Computed values

- Ti₂₂N₂₉ (C2/m, no. 12): r²SCAN shear modulus G 144 GPa, Young's modulus 358 GPa
- hexagonal MnFeP (P-62m): r²SCAN shear modulus G 111 GPa, Young's modulus 278 GPa
- Mg₇Hg₆ReTe₁₄ (R3, no. 146): r²SCAN+rVV10 shear modulus G 12 GPa, Young's modulus 33 GPa
- LuYO₂(O₂) (Cm, no. 8): r²SCAN shear modulus G 69 GPa, Young's modulus 181 GPa
- LiCaB9 (C2/m): r²SCAN shear modulus G 81 GPa, Young's modulus 206 GPa
- Cs2NaYH6 (Fm-3m): r²SCAN shear modulus G 13 GPa, Young's modulus 32 GPa
- Ba₈La₆H₃₂Se (R-3, no. 148): r²SCAN+rVV10 shear modulus G 27 GPa, Young's modulus 67 GPa
- millerite (NiS): r²SCAN shear modulus G 65 GPa, Young's modulus 150 GPa
- BaTiN₂ (R3, no. 146): r²SCAN shear modulus G 24 GPa, Young's modulus 62 GPa
- Mn4AlB5 (Cmcm): r²SCAN shear modulus G 152 GPa, Young's modulus 346 GPa
- V₃As₂O₉ (P4bm, no. 100): r²SCAN+U shear modulus G 32 GPa, Young's modulus 77 GPa
- AgCrTe2 (R-3m): r²SCAN+rVV10 shear modulus G 21 GPa, Young's modulus 57 GPa